First-principles data

When an Al atom (bonded to H and N, and to 2 Ni of the surface) of intact adsorbed AlH3(NMe3) on bare NiAl(110) surface (1.08 nm⁻² coverage) is calculated with RPBE ΔSCF on r²SCAN+rVV10 geometries (remark: not checked against measurements), the core-level Al 2p3/2 binding-energy shift (relative to Al bonded to 3 H and N in gaseous AlH3(NMe3), after adding the adsorbate-free surface's work function) is -0.57 eV.
We ran ωB97M-V//ωB97X-D3(BJ) on the reactant complex of the gas-phase insertion SiCl(CH3)3 + SiH2 → CH3Si(CH3)2SiH2Cl (singlet) (remark: not checked against measurements) and found that its enthalpy at 298 K relative to the separated reactants is -44.4 kJ/mol.
When Sn in place of one Ni atom 0.5 Å below the Ni/Si-terminated NiSi(111) surface (axes b < a < c) is calculated with BEEF-vdW on rescaled rev-vdW-DF2 geometries (remark: the same calculation in rev-vdW-DF2 missed its lab check on pure metals; a host atom moved far off its site), the substitution energy (Sn taken from solid α-Sn, Ni returned to ferromagnetic solid Ni) is 0.65 eV.
We ran PBEsol on perovskite SrTiO3 with 1 La and 1 Li both substituting for Sr per 8 formula units (lowest arrangement found, stress-free, space group Amm2, pseudocubic axes a ≤ b ≤ c, single domain at 0 K and fixed strain) (remark: the same calculation in r2SCAN+rVV10 missed its lab check; the cell is polar, so this may be a frozen ferroelectric's response; omits the quantum motion that keeps real SrTiO3 non-polar) and found that its permittivity between fields of ±1 MV/cm (along a) is 137, its polarization induced by 1 MV/cm (along a) is 12.00 μC/cm² and its energy density stored at 1 MV/cm (along a) is 5.42 J/cm³.
We ran optB88-vdW//rev-vdW-DF2 on the reaction Ru(cymene)(chd)* → Ru(cymene)* + chd* on Ru(10-15) (chd: 1,3-cyclohexadiene, cymene: p-cymene) (remark: the same calculation in rev-vdW-DF2 missed its lab check) and found that its activation barrier from the adsorbed reactant is 0.39 eV and its energy of the transition state relative to the gas-phase reactant is -5.12 eV.
We ran r2SCAN on O on N's site next to a vacancy of Ga in wurtzite GaN in P63mc (charge -2, Cs symmetry, atom: the defect's O, with 3 Ga as neighbours) and found that its on-site force constant (stiffest axis, with all other atoms held) is 20.1 eV/Å², its on-site force constant (middle axis, with all other atoms held) is 18.8 eV/Å² and its on-site force constant (softest axis, with all other atoms held) is 5.71 eV/Å².
When the reaction O-H* + Hf(NO3)4 → O-Hf(NO3)3* + HNO3 at a full inhibitor layer of (dimethylamino)trimethylsilane (bound by SiMe3(NMe2) + H* → SiC3H9* + C2H7N; 2.8 per nm²), less one molecule per cell, on amorphous SiO2 surface with an OH density of 4.1 nm⁻² (1.45 nm² surface unit cell, gas-phase pressure of 10 Pa) is calculated with transition-state theory on optB88-vdW//r²SCAN+rVV10 (remark: not checked against measurements; one patch of a glass that a learned potential made; the slab has a lower form; with estimated vibrations), the log10 of the net rate per site in s⁻¹, ignoring competing reactions (150 °C) is 2.8, the log10 of the net rate per site in s⁻¹, ignoring competing reactions (250 °C) is 2.8 and the log10 of the net rate per site in s⁻¹, ignoring competing reactions (350 °C) is 2.7.
We ran B3LYP-D4/C-PCM on the third transition state for Si–N bond breaking in silicon nitride wet etching by aqueous H3PO4 (cluster model SiF3-NH2) (3 further explicit waters, etchant at 1 mol/L, associative path; at this point: Si-O forms) and found that its Si-N distance (bond to the leaving group) is 1.878 Å, its magnitude of the imaginary frequency is 84 cm-1, its Si-O distance (forming bond) is 3.110 Å and its angle between the forming bond and the bond to the leaving group is 67 degrees.
We ran rev-vdW-DF2//r²SCAN+rVV10 on the reaction CuI(PMe3)* → CuI(PMe3)(g) at the added Cu atom (originally bonded to 3 Cu) on (111) surface of copper with one adatom (1.37 nm² surface cell) (remark: not checked against measurements) and found that its desorption energy of the etch product is 2.07 eV.
When an O atom (neighbours Zn at 1.99 Å (which has 5 O), In at 2.07 Å (5 O), In at 2.10 Å (6 O); 3.23 Å from the defect) at an O vacancy (charge +1; the missing O was bonded to 1 In and 2 Ga; nearest metals Ga at 1.7 Å, In at 2.0 Å, Ga at 2.4 Å, Zn at 2.7 Å and Ga at 3.6 Å) in amorphous In-Ga-Zn oxide (In:Ga:Zn = 1:2:1) is calculated with LAK on r²SCAN geometries (remark: not checked against measurements; a learned potential made the glass; this form is never the stable one in HSE06), the isotropic ¹⁷O hyperfine coupling is -26.7 MHz, the principal ¹⁷O hyperfine value (smallest in size) is -18.5 MHz, the principal ¹⁷O hyperfine value (middle in size) is -18.7 MHz and the principal ¹⁷O hyperfine value (largest in size) is -43.0 MHz.
When randomly placed Ti vacancies in SiTi in Pnma, #62 (3.1 defects per 100 lattice sites, i.e. 6% of the Ti sublattice) is calculated with PBEsol, the typical distance from Ti to the nearest Ti is 3.16 Å, the typical distance from Ti to the nearest Si is 2.54 Å and the typical distance from Si to the nearest Si is 2.38 Å.
When the band of the bend of SiH bonded to three Si (4 modes per cell) at the reacting site after the step Si-H* + Si(nPr)Cl3 → Si-Si(nPr)Cl2* + HCl on H-passivated Si(100)-2×1 surface made up of H–Si–Si–H dimers (cell area 1.2 nm²) is calculated with r²SCAN+rVV10 (remark: the product may have lower forms), the harmonic wavenumber (intensity-weighted mean) is 626 cm-1 and the harmonic wavenumber with D in place of H is 461 cm-1.
We ran RPBE on r²SCAN geometries on the superlattice intrinsic stacking fault on (111) in AlTi in P4/mmm, #123 (fault vector 1/6[11-2], 2% in-plane biaxial compressive strain) (remark: the same calculation in r2SCAN missed its lab check) and found that its fault energy is 185 mJ/m².
When an H atom (neighbours Ga at 1.66 Å (which has 3 O), Zn at 1.82 Å (3 O); nearest O at 2.69 and 2.87 Å) at an O vacancy holding one H (charge +1; as H on metal; the missing O was bonded to 1 In, 2 Ga and 1 Zn; nearest metals Ga at 1.8 Å, Zn at 1.9 Å, In at 2.6 Å, Ga at 2.9 Å and Ga at 3.3 Å) in a-InGaZnO (In:Ga:Zn = 1:3:6) is calculated with LAK on r²SCAN geometries (remark: such values missed their lab check, which had only other elements; a learned potential made the glass; includes a lasting rearrangement of the glass), the quadrupole coupling C_Q of ²H is 0.061 MHz and the field-gradient asymmetry η is 0.45.
When the reaction Al(CH3)2BrCl* + TaBr4* → Ta(CH3)Br4* + Al(CH3)BrCl* on the Al-terminated Al3Ta(110) surface is calculated with harmonic transition-state theory on rev-vdW-DF2 (remark: this method missed its lab check on barriers; only an estimate, as no saddle converged), the log10 of the forward rate constant in s⁻¹ (200 °C, per site at unit coverages) is -7.6, the log10 of the forward rate constant in s⁻¹ (300 °C, per site at unit coverages) is -4.2, the log10 of the forward rate constant in s⁻¹ (400 °C, per site at unit coverages) is -1.7 and the log10 of the backward rate constant in s⁻¹ (300 °C, per site at unit coverages) is 0.9.
When an O atom (bonded to 2 In and 2 Ga; 2.80 Å from the defect) at an O vacancy holding one H (charge -1; as H on metal; the missing O was bonded to 2 Ga and 1 Zn; nearest metals In at 2.0 Å, In at 2.1 Å, In at 2.4 Å, Ga at 2.8 Å and Ga at 3.5 Å) in amorphous InGaZnO4 is calculated with LAK on r²SCAN geometries (remark: such values missed their lab check; a learned potential made the glass; it may ionize in a larger cell; metals trap two of the electrons, and in HSE06 such forms are almost never as stable as charge +1), the quadrupole coupling C_Q of ¹⁷O is -2.01 MHz.
We ran r²SCAN with HSE06 band edges + a polaron self-interaction correction on As on S's site in zinc-blende CdS in F-43m (with the pure elements as reservoirs) (remark: not checked against measurements) and found that its formation energy with Fermi level in mid gap is 2.50 eV and its most stable charge with Fermi level in mid gap is 0.00 e.
When a Ga atom (bonded to 5 O; 3.20 Å from the defect) at interstitial H (charge +1; as a hydroxyl; nearest metals In at 2.4 Å, Ga at 2.6 Å, In at 2.7 Å, In at 2.9 Å and Ga at 3.2 Å) in amorphous In-Ga mixed oxide with a molar In-to-Ga ratio of 3:1 is calculated with HSE06 on r²SCAN geometries (remark: such values missed their lab check; a learned potential made the glass), the quadrupole coupling C_Q of ⁷¹Ga is 23.7 MHz.
When H_i near the a-HfO2/a-InGaZnO4 interface (distance to interface 2 = 1.0 Å, in a-InGaZnO4, CN(O) = 1 at q = +1, CN(Hf) = 1 and CN(In) = 1 at q = -1, EF - E_VBM(a-InGaZnO4) = 0, μ referenced to H2 molecules) is calculated with HISS (remark: one site in one model; includes a wider rearrangement of the stack; not checked against measurements), the formation energy (charge -1) is 4.80 eV.
We ran PBEsol ΔSCF on r²SCAN+rVV10 geometries on a surface Ru atom (bonded to 6 Al and 4 Ru, and to Si of the adsorbate; 0.1 Å above the adsorbate-free surface's top heavy atom) beside reacted SiH2 (split into SiH (on Ru) and H (on Ru)) on bare RuAl(110) (coverage 1.00 per nm²) (remark: its lab check passed, but had no case like this; other products may be lower) and found that its core-level Ru 3d5/2 binding-energy shift (relative to the substrate's own line) is 0.19 eV.
We ran rev-vdW-DF2 on C in place of one W atom 4.4 Å below the W(110) surface (C relaxes off the site) and found that its height of C above the clean surface's top atoms is -4.45 Å, its displacement of C from the lattice site is 1.29 Å, its distance from C to the nearest W is 2.13 Å, its Bader charge of C is -1.30 e and its largest displacement of a host atom is 0.26 Å.
We ran LAK on r²SCAN geometries on Si (Fd-3m) doped with 1.56 at.% substitutional Al (7.7×10²⁰ cm⁻³) (neutral dopants on a regular lattice, r2SCAN cell of the dopant-free crystal, SOC off) (remark: not checked against measurements) and found that its number of free holes per dopant is 1.
We ran PBE0-D3(BJ) on the gas-phase reaction Ta(NtBu)(NEtMe)3 + H2 → Ta(NtBu)H(NEtMe)2 + HNEtMe (remark: not checked against measurements) and found that its reaction enthalpy at 298 K is 76.8 kJ/mol and its reaction entropy at 298 K and 1 bar is 76 J/(mol K).
When aqueous complex formation ([Co(H2O)6]^2+ + C2F3O2^- = [Co(C2F3O2)(H2O)5]^+ + H2O) (ligand, in any protonation state: trifluoroacetate) is calculated with PBE0-D3(BJ)/SMD//B3LYP-D4 with no outer waters (remark: the same calculation in ωB97M-V/SMD missed its lab check; the method's mean absolute error on like measurements is 8.8 log units), the log10 of the binding constant at 25 °C is 2.6.
When the gas-phase ion-pair formation e⁻ + HfMeF3 → HfF3⁺ + CH3⁻ + e⁻ is calculated with B2GP-PLYP-D3(BJ)//ωB97X-D3(BJ) (remark: not checked against measurements), the thermochemical threshold energy at 0 K is 11.51 eV.
We ran LAK with a full core hole on r²SCAN geometries on an O atom (neighbours Zn at 1.96 Å (which has 3 O), Zn at 1.97 Å (4 O), In at 2.11 Å (5 O), In at 2.16 Å (5 O); 2.71 Å from the defect) at an O vacancy (charge 0; the missing O was bonded to 2 In and 2 Zn; nearest metals Zn at 1.7 Å, In at 1.8 Å, In at 2.0 Å, Zn at 2.4 Å and Zn at 3.1 Å) in a-InGaZnO (In:Ga:Zn = 5:1:6) (1 eV smearing, energy calibration from the experimental ZnO peak position) (remark: such values missed their lab check; a learned potential made the glass) and found that its onset of the O K-edge absorption (where the cross-section reaches 0.25 Mb) is 532.18 eV, its centroid of the O K-edge absorption (over 528 to 548 eV) is 538.27 eV, its peak energy of the O K-edge absorption (1st of 4 peaks) is 533.8 eV, its peak energy of the O K-edge absorption (2nd of 4 peaks) is 536.5 eV, its peak energy of the O K-edge absorption (3rd of 4 peaks) is 541.3 eV and its peak energy of the O K-edge absorption (4th of 4 peaks) is 546.4 eV.
When Mn on Si's site in 4H-SiC in P63mc (4H polytype, charge -1, spin 2, on the quasi-cubic site of Si, about Cs symmetry, nucleus: Si with 4 C at 1.87 to 1.91 Å, 3.1 Å from the atom with the most spin, mean of 3 alike) is calculated with PBEsol on HSE06 geometries, the net spin on the atom (in its Voronoi cell) is 0.025 electrons.
When Cp adsorbed on Al/Co-terminated CoAl(110) is calculated with r²SCAN+rVV10//rev-vdW-DF2 (remark: the same calculation in rev-vdW-DF2 missed its lab check; the slab's lower magnetic state isn't used), the formation energy (against CH4(g) and H2(g)) is 5.14 eV.
When the singly charged C9H6NO anion in the aqueous phase (singlet; ligand, in any protonation state: 8-hydroxyquinolinate) is calculated with B3LYP-D4/C-PCM with no outer waters, the zero-point energy is 333.5 kJ/mol.
When HCN adsorbed on Ir(111) with a precoverage of 5.8 CH nm⁻² (surface cell area 1.03 nm²) is calculated with rev-vdW-DF2, the shortest bond from adsorbate C to surface Ir is 2.07 Å, the shortest bond from adsorbate N to surface Ir is 2.05 Å, the C-H bond length within the adsorbate is 1.10 Å and the C-N bond length within the adsorbate is 1.26 Å.
We ran PBEsol ΔSCF on r²SCAN+rVV10 geometries on a surface O atom (bonded to 3 Hf, and to Hf of the adsorbate; 1.3 Å below the adsorbate-free surface's top heavy atom) beside reacted HfI4 (split into HfI3 (on Hf and O) and I (on Hf)) on hydroxylated (-111) surface of monoclinic HfO2 with 2.3 terminal and 2.3 bridging OH groups per nm² (0.76 nm⁻² coverage) (remark: its lab check passed, but had no case like this; other products may be lower) and found that its core-level O 1s binding energy (from the vacuum level of the adsorbate-free surface, calibrated to one measured line) is 535.55 eV and its core-level O 1s binding-energy shift (relative to the substrate's own line) is 0.20 eV.
When a 6-atom Co cluster on a single sheet of h-BN (lowest-energy isomer identified, without surface reaction) is calculated with HSE06+D3(BJ)//r²SCAN+rVV10 (remark: the same calculation in r2SCAN+rVV10 missed its lab check; the program warned about an electronic state), the binding energy per atom against isolated adatoms (positive if bound) is 1.49 eV, the binding energy per atom against free atoms (positive if bound) is 1.67 eV and the energy to split into adsorbed clusters of 4 and 2 atoms is 2.68 eV.